{"compound": "In3AsSb2", "space_group": "P3m1", "system": "neutral Sb vacancy (site 2 of 2), 24-atom cell", "method": "DFT (PBEsol)", "remark": "doubtful", "electronic DOS in a window of about ±0.4 eV centered on the Fermi energy [states/eV per atom]": 0.180}